Calculated properties

According to r2SCAN+rVV10//rev-vdW-DF2, SiH2Cl adsorbed on Ni/Si-terminated NiSi(111) precovered with 1.9 Me-amd per nm² (1.54 nm² cell, Me-amd: N,N'-dimethylacetamidinate) (remark: the same calculation in rev-vdW-DF2 missed its lab check on clean surfaces; the layer rearranges into a higher form than its reference, and a lower one may exist; the search may have missed a lower arrangement of the layer; the clean surface's cell may differ in width) has a ΔE_ads relative to the clean surface (positive = weaker adsorption) of 0.15 eV.
According to RPBE//rev-vdW-DF2, Rh(C2H4)2(acac)* on Rh(111) with 10.2 pre-adsorbed O* per nm² (1.57 nm² cell, acac: acetylacetonate) (remark: the same calculation in rev-vdW-DF2 missed its lab check on clean surfaces; includes a transfer of charge that depends on the cell, and is probably overstated; it may split as it lands; it binds differently on the clean surface) has a ΔE_ads relative to the clean surface (positive = weaker adsorption) of -0.04 eV.
According to r2SCAN+rVV10//rev-vdW-DF2, CH3CH2OH on the (0001) surface of ruthenium precovered with 2.0 CH2CHCHCH2 species per nm² (1.02 nm² cell) (remark: the same calculation in rev-vdW-DF2 missed its lab check on clean surfaces; it binds differently on the clean surface) has a ΔE_ads relative to the clean surface (positive = weaker adsorption) of 0.28 eV.
According to RPBE//rev-vdW-DF2, atomic H adsorbed on Mo(110) precovered with 1.7 acac per nm² (1.75 nm² cell, acac: acetylacetonate) (remark: the same calculation in rev-vdW-DF2 missed its lab check on clean surfaces; the search may have missed a lower arrangement of the layer; the clean surface's cell may differ in width) has a ΔE_ads relative to the clean surface (positive = weaker adsorption) of -0.10 eV.